First-principles data

According to optB88-vdW//r2SCAN+rVV10, the reaction HfCp(NMe2)3 → C11H22HfN3* + H* (by C-H scission; HfCp(NMe2)3 = (cyclopentadienyl)tris(dimethylamido)hafnium) at a full inhibitor layer of methanethiol (bound by MeSH → CH3S* + ½ H2; 8.1 per nm²), less one molecule per cell, on clean W(110) surface (1.48 nm² cell) (remark: not checked against measurements; a product has no bond to the surface, and might desorb; the reference layer relaxed to a lower form) has an E(adsorbed products) − E(separated reactants) of 0.54 eV. At the DFT-r2SCAN level, an In atom (bonded to 6 O; 3.92 Å from the defect) at an O vacancy holding one H (charge +1; as H on metal; the missing O was bonded to 1 In, 1 Ga and 1 Zn; nearest metals Ga at 1.7 Å, Zn at 2.1 Å, In at 2.3 Å, Zn at 2.8 Å and Zn at 3.0 Å) in amorphous InGaZnO4 (remark: such values missed their lab check, which had only other elements; a learned potential made the glass) shows a ¹¹⁵In NQCC (C_Q) of -198 MHz and a quadrupolar asymmetry of 0.59.